{"formula": "clean Rh(111)", "case": "N atom (bonded to H and 2 C, and to Rh of the surface) of intact adsorbed HNMe2, coverage 1.01 per nm²", "xc": "r2SCAN ΔSCF on r2SCAN+rVV10 geometries", "remark": "its lab check passed, but had no case like this", "nitrogen 1s electron binding energy below the Fermi level after calibration against a single experimental peak [eV]": 399.92}
{"formula": "alpha-quartz SiO2", "case": "Mg at the Si position complexed with S at the O position (Mg_{Si}–S_{O}), charge +2, atom: S with 2 O at 1.60 to 1.61 Å and 1 Si at 2.45 Å, part of the defect", "xc": "r2SCAN ΔSCF", "remark": "such values missed their lab check, which had only other elements", "ΔEB(S 2p) relative to S_O (q = 0) [eV]": 6.42, "initial-state term of ΔEB(S 2p) (reference: S on the O site, defect charge 0) [eV]": 6.50, "final-state contribution to the S 2p core-level shift relative to S on the O site in charge state 0 [eV]": -0.08}
{"formula": "N at the Σ5 (210)/[001] symmetric tilt GB in body-centred cubic Mo", "case": "one solute atom per 0.89 nm²", "xc": "DFT-PBEsol", "remark": "only its sign in r2SCAN was checked against measurements", "Δ(2γ_int) per solute atom in the Rice-Wang model, solute at its most stable site on either fracture surface (negative = embrittling) [eV]": -0.72}
{"formula": "cation-codoped polar orthorhombic HfO2 containing Sc (3.12% of cation sites) and Ta (3.12% of cation sites)", "case": "stress-free, one quasi-random Hf30ScTaO64 cell, single domain, axis 1 the long one and 3 along the polarization as counted from fluorite", "xc": "DFT-PBEsol", "remark": "not checked against measurements", "piezoelectric strain coefficient d33 [pm/V]": -1.9, "piezoelectric strain coefficient d31 [pm/V]": -2.8, "piezoelectric strain coefficient d32 [pm/V]": -1.9, "piezoelectric strain coefficient d15 [pm/V]": -2.7, "piezoelectric strain coefficient d24 [pm/V]": 7.6, "effective thin-film piezoelectric constant d33,f, clamped in plane, along c [pm/V]": -3.41}
{"formula": "isolated neutral Ge–Cs diatomic system", "case": "lowest electronic state found, relative to the separate atoms", "xc": "scalar-relativistic LDA", "remark": "not checked against measurements", "E_int at R = 0.3 Å [eV]": 10299.7, "E_int at R = 0.35 Å [eV]": 6977.7, "E_int at R = 0.4 Å [eV]": 4869.3, "E_int at R = 0.45 Å [eV]": 3421.5, "E_int at R = 0.5 Å [eV]": 2477.5, "E_int at R = 0.6 Å [eV]": 1400.7}
{"formula": "amorphous Al2O3 with 7.2 OH per nm²", "case": "reaction OH* + OctSH → C8H17S* + H2O (OctSH = 1-octanethiol), 2.22 nm² cell, gas at 10 Pa", "xc": "transition-state theory on r2SCAN+rVV10", "remark": "this method missed its lab check on sticking probabilities; a lower path may exist; one patch of a glass that a learned potential made; the slab has a lower form", "activation energy of the reaction from the adsorbed state, from the local Arrhenius slope at 250 °C [eV]": 1.03, "base-10 logarithm of the Arrhenius A factor for reaction from the adsorbed precursor state in s⁻¹ at 250 °C": 12.1, "log10 of the rate constant from the adsorbed state in s⁻¹ at 250 °C": 2.1, "log10 of the rate constant of the reverse reaction in s⁻¹ at 250 °C": 11.8, "log10 of the reactive sticking coefficient at 250 °C": -5.8}
{"formula": "monoclinic HfO2", "case": "C at the O position (C_{O}), charge +3, spin 1/2, on the O site with 3 Hf at a mean 2.08 Å, about C1 symmetry, nucleus: O with 1 C at 1.38 Å and 2 Hf at 2.20 Å, 1.38 Å from the atom with the most spin", "xc": "DFT-HSE06", "principal component of A(¹⁷O) with the smallest absolute value [MHz]": 5.90, "principal component of A(¹⁷O) with the second-largest magnitude [MHz]": 7.64, "¹⁷O A-tensor eigenvalue of largest magnitude [MHz]": -50.0, "core-polarisation term of the isotropic ¹⁷O HFCC [MHz]": 14.4}
{"formula": "reaction AsH2Br(g) + e⁻ → AsH2⁺(g) + Br(g) + 2e⁻", "xc": "ωB97M-V//ωB97X-D3(BJ)", "remark": "not checked against measurements", "thermodynamic energy threshold E_thr at 0 K [eV]": 11.83}
{"formula": "clean Ru(0001)", "case": "reaction TaCl5 → TaCl4* + Cl* at a full inhibitor layer of aniline (bound by aniline → C6H6N* + ½ H2; 1.9 per nm²), 1.57 nm² cell, gas at 10 Pa", "xc": "transition-state theory on r2SCAN+rVV10", "remark": "not checked against measurements; a higher saddle may lie on the way; the inhibitors move aside, over an unknown barrier; with estimated vibrations", "activation energy of the reaction from the adsorbed state, from the local Arrhenius slope at 400 °C [eV]": 0.23, "base-10 logarithm of the Arrhenius A factor for reaction from the adsorbed precursor state in s⁻¹ at 400 °C": 13.2, "log10 of the rate constant from the adsorbed state in s⁻¹ at 400 °C": 11.5, "log10 of the rate constant of the reverse reaction in s⁻¹ at 400 °C": 9.7, "log10 of the forward rate per site in s⁻¹ at 400 °C, ignoring the reverse reaction": 4.0}
{"formula": "gas-phase reaction TaF5(NMe3) → TaF5 + NMe3", "xc": "a collision-limit estimate on ωB97M(2)//PBE0-D3(BJ)", "remark": "not checked against measurements", "upper-bound log10 k(p→∞) at 200 °C, with k in s⁻¹": 1.8, "upper-bound log10 k(p→∞) at 300 °C, with k in s⁻¹": 4.6, "upper-bound log10 k(p→∞) at 400 °C, with k in s⁻¹": 6.5}
{"formula": "TiSi2", "sg": "Fddd, no. 70", "case": "vacancy-mediated Li diffusion, on Si's site, paired with a vacancy of Si, axes a < b < c", "xc": "PBEsol on r2SCAN geometries", "remark": "the same calculation in r2SCAN missed its lab check", "Q at fixed vacancy concentration [eV]": 0.64}
{"formula": "the gas-phase dissociative electron attachment e⁻ + InMe(NiPr2) → InMe + NiPr2⁻", "xc": "ωB97M-V//ωB97X-D3(BJ)", "remark": "not checked against measurements", "thermodynamic energy threshold E_thr at 0 K [eV]": 0.30}